Simulation summary

Crystal; Symmetry; System; Theory; Remark; Result
GeSi₃; P4̄m2; P_Si, ordered alloy, Wyckoff 1c, site coordination 4 Si, d_avg = 2.36 Å, all Δμ = 0 vs. the pure elements; HSE06 hybrid DFT; not checked against measurements; "formation energy for E_F in the middle of the band gap -0.03 eV; most stable charge state with the Fermi level at midgap 1 e; defect formation energy at the valence band maximum (q = +1) -0.49 eV"
C (carbon); Fd3̄m; Li_C, chemical potentials referenced to the elemental phases; rev-vdW-DF2 with HSE06 band edges; not checked against measurements; "formation energy for E_F in the middle of the band gap 7.88 eV; most stable charge state with the Fermi level at midgap -1 e"
2H-tungsten disulfide; P6₃/mmc; B_S, chemical potentials referenced to the elemental phases; HSE06 hybrid DFT; not checked against measurements; "formation energy for E_F in the middle of the band gap 3.54 eV; most stable charge state with the Fermi level at midgap -1 e; defect formation energy at the valence band maximum (q = -1) 4.33 eV"
γ-InSe; R3m; interstitial Mg, with the pure elements as reservoirs; rev-vdW-DF2 with HSE06 band edges; "a lower state may be missing; not checked against measurements"; "formation energy for E_F in the middle of the band gap -0.58 eV; most stable charge state with the Fermi level at midgap 2 e"
anatase (titanium dioxide); -; Coᵢ, chemical potentials referenced to the elemental phases; r2SCAN with HSE06 band edges; "a lower state may be missing; not checked against measurements"; "formation energy for E_F in the middle of the band gap -1.77 eV; most stable charge state with the Fermi level at midgap 3 e"
cubic indium phosphide; F4̄3m; Ge_P, chemical potentials referenced to the elemental phases; HSE06 hybrid DFT; not checked against measurements; "formation energy for E_F in the middle of the band gap 1.60 eV; most stable charge state with the Fermi level at midgap -1 e; defect formation energy at the valence band maximum (q = 0) 1.93 eV; defect formation energy at the valence band maximum (q = -1) 2.30 eV"
α-silicon nitride; -; Mg_Si, Wyckoff 6c, CN = 4 (N), d_avg = 1.73 Å, μ_i = μ_i(elemental phase); r2SCAN with HSE06 band edges; not checked against measurements; "formation energy for E_F in the middle of the band gap 1.77 eV; most stable charge state with the Fermi level at midgap -2 e"
alpha-gallium oxide; R3̄c; H_O, chemical potentials referenced to the elemental phases; r2SCAN with HSE06 band edges; not checked against measurements; "formation energy for E_F in the middle of the band gap 3.16 eV; most stable charge state with the Fermi level at midgap 1 e"
monoclinic arsenic telluride; -; Y_As, 4i site, CN = 3 (Te), d_avg = 2.67 Å, each μ equal to that of the pure element; rev-vdW-DF2 with HSE06 band edges; "a lower state may be missing; not checked against measurements"; "formation energy for E_F in the middle of the band gap -3.12 eV; most stable charge state with the Fermi level at midgap 0.00 e"
3C-gallium phosphide; -; Si_Ga, chemical potentials referenced to the elemental phases; rev-vdW-DF2 with HSE06 band edges; not checked against measurements; "formation energy for E_F in the middle of the band gap 0.87 eV; most stable charge state with the Fermi level at midgap 1 e"
HfZrO₄ (HZO); P1̄; Naᵢ, ordered structure, atoms exchanged with the bulk elements; HSE06 hybrid DFT; "a lower state may be missing; not checked against measurements"; "formation energy for E_F in the middle of the band gap 1.06 eV; most stable charge state with the Fermi level at midgap 1 e; defect formation energy at the valence band maximum (q = +1) -1.66 eV; defect formation energy at the valence band maximum (q = 0) 3.41 eV"
hexagonal gallium nitride; -; Sc_Ga, chemical potentials referenced to the elemental phases; rev-vdW-DF2 with HSE06 band edges; not checked against measurements; "formation energy for E_F in the middle of the band gap -1.89 eV; most stable charge state with the Fermi level at midgap 0.00 e"
wurtzite aluminum nitride; -; As_Al, chemical potentials referenced to the elemental phases; rev-vdW-DF2 with HSE06 band edges; not checked against measurements; "formation energy for E_F in the middle of the band gap 5.74 eV; most stable charge state with the Fermi level at midgap 2 e"
wurtzite beryllium oxide; -; Hᵢ, chemical potentials referenced to the elemental phases; rev-vdW-DF2 with HSE06 band edges; not checked against measurements; "formation energy for E_F in the middle of the band gap 2.91 eV; most stable charge state with the Fermi level at midgap 1 e"
2H-MoSe2; P63/mmc; La on Mo's site, with the pure elements as reservoirs; rev-vdW-DF2 with HSE06 band edges; not checked against measurements; "formation energy for E_F in the middle of the band gap 1.01 eV; most stable charge state with the Fermi level at midgap -1 e"
ceria (CeO₂); Fm3̄m; H_O, chemical potentials referenced to the elemental phases; HSE06 hybrid DFT; not checked against measurements; "formation energy for E_F in the middle of the band gap 0.38 eV; most stable charge state with the Fermi level at midgap 3 e; defect formation energy at the valence band maximum (q = +3) -5.06 eV"
3C-silicon carbide; F4̄3m; Cu_Si, chemical potentials referenced to the elemental phases; r2SCAN with HSE06 band edges; not checked against measurements; "formation energy for E_F in the middle of the band gap 5.21 eV; most stable charge state with the Fermi level at midgap 0.00 e"
orthorhombic tantalum(V) nitride; -; Mgᵢ, chemical potentials referenced to the elemental phases; HSE06 hybrid DFT; "a lower state may be missing; not checked against measurements"; "formation energy for E_F in the middle of the band gap -2.50 eV; most stable charge state with the Fermi level at midgap 2 e; defect formation energy at the valence band maximum (q = +2) -4.77 eV"
As2Se3; C2/m; Cu on As's site, on the 4i site with 6 Se neighbours at a mean 2.68 Å, with the pure elements as reservoirs; rev-vdW-DF2 with HSE06 band edges; not checked against measurements; "formation energy for E_F in the middle of the band gap 0.64 eV; most stable charge state with the Fermi level at midgap -1 e"
2H-molybdenum disulfide; -; Bi_Mo, chemical potentials referenced to the elemental phases; rev-vdW-DF2 with HSE06 band edges; not checked against measurements; "formation energy for E_F in the middle of the band gap 6.21 eV; most stable charge state with the Fermi level at midgap -1 e"
Pb₂ZrTiO₆ (PZT 50/50); R3m; Moᵢ, optimal growth conditions for doping, Mo at -1.9 eV on a chemical-potential scale where the pure element is 0; r2SCAN with HSE06 band edges; "a lower state may be missing; not checked against measurements"; formation energy for E_F in the middle of the band gap 3.78 eV
zinc-blende gallium antimonide; F4̄3m; Te_Sb, chemical potentials referenced to the elemental phases; rev-vdW-DF2 with HSE06 band edges; "an unsure finite-size correction; not checked against measurements"; "formation energy for E_F in the middle of the band gap 0.08 eV; most stable charge state with the Fermi level at midgap 1 e"
rutile GeO2; P42/mnm; interstitial B, with the pure elements as reservoirs; HSE06 hybrid DFT; "a lower state may be missing; not checked against measurements"; "formation energy for E_F in the middle of the band gap -1.56 eV; most stable charge state with the Fermi level at midgap 3 e; defect formation energy at the valence band maximum (q = +3) -7.27 eV; defect formation energy at the valence band maximum (q = +1) -0.61 eV"
2H-WSe2; P63/mmc; interstitial Ta, with the pure elements as reservoirs; HSE06 hybrid DFT; "a lower state may be missing; a hybrid suits this metal reservoir poorly; not checked against measurements"; "formation energy for E_F in the middle of the band gap 4.92 eV; most stable charge state with the Fermi level at midgap 2 e; defect formation energy at the valence band maximum (q = +2) 3.40 eV; defect formation energy at the valence band maximum (q = 0) 5.62 eV; defect formation energy at the valence band maximum (q = -2) 8.38 eV"